{"compound": "α-cristobalite SiO₂(101) surface with 4.9 single silanol groups/nm²", "system": "reaction O-SiH3* + MeOH → O-SiH2(OMe)* + H2 (co-reactant's ligand exchange; following O-H* + SiH3(NiPr2) → O-SiH3* + HNiPr2; the grafted Si is bonded to one O of the surface), 1.63 nm² cell", "method": "transition-state theory on HSE06-D3(BJ)//r2SCAN+rVV10", "remark": "r2SCAN+rVV10 missed its lab check on barriers; a higher saddle may lie on the way", "common logarithm of the reaction rate in s⁻¹ per open site under 1 Torr of reactant gas at 100 °C": -8.9, "common logarithm of the reaction rate in s⁻¹ per open site under 1 Torr of reactant gas at 200 °C": -7.1, "common logarithm of the reaction rate in s⁻¹ per open site under 1 Torr of reactant gas at 300 °C": -6.0, "common logarithm of the reaction rate in s⁻¹ per open site under 1 Torr of reactant gas at 400 °C": -5.1, "log_10 k(100 °C) for barrier crossing by the adsorbed reactant (k in s⁻¹)": -7.2, "log_10 k(200 °C) for barrier crossing by the adsorbed reactant (k in s⁻¹)": -3.5}